Simulation summary

## InScZnO4 [R3m]
DFT-PBE results
remark: doubtful: it includes the strain energy of another functional's geometry
ΔEf: -2.12 eV per atom